1. diamond-cubic germanium in Fd-3m, bismuth-vacancy pair (Bi(Ge)–V(Ge)), at the measured lattice, charge 0, spin 1/2, about Cs symmetry, nucleus: Ge with 4 Ge at 2.45 to 2.48 Å, 4.2 Å from the atom with the most spin, mean of 2 alike: HSE06 (remark: probably depends on the cell's size; sensitive to the k-mesh; rough, as it's sensitive to the k-mesh; the isotropic part lacks core polarization) ⁷³Ge principal hyperfine coupling constant of smallest magnitude -2.03 MHz, ⁷³Ge hyperfine principal value A_2 (ordered by magnitude) -2.19 MHz, ⁷³Ge A-tensor eigenvalue of largest magnitude -6.47 MHz